DFT results

crystal & space group & system & theory & remark & enthalpy relative to the bcc phase [meV/atom] \\
\hline
hcp Al & P63/mmc & at 5 GPa & hybrid DFT (HSE06) & doubtful: it includes the strain energy of another functional's geometry & -74.59 \\